Computed values

Pb4S3Se (I4/mmm) / r2SCAN50+SOC / theoretical Eg (direct): 1.741 eV
tetragonal AlBP₂ (P4̄m2) / LDA (VWN) / theoretical Eg (direct): 0.665 eV
tetragonal ordered AlP₀.₂₅As₀.₇₅ (P4̄m2), (001) plane strained biaxially by +2% / PBE0 / theoretical Eg (direct): 2.701 eV
In2Al2N3P (C2) / evGW@r2SCAN / theoretical Eg (direct): 1.446 eV
tetragonal PdZnF₄ (I4̄) / hybrid DFT (HSE06) / theoretical Eg (direct): 3.964 eV
CsIn4Br5 (I4/m) / HISS+SOC / theoretical Eg (direct): 2.782 eV
tetragonal Rb₂SF₄Br₂ (I4/mmm), with the lattice vectors of Rb₂SeF₄Br₂ / DFT-PBEsol / theoretical Eg (direct): 1.573 eV
Rb2AcBiS4 (P2/m), at 4 GPa / DFT (r2SCAN) / theoretical Eg (direct): 2.556 eV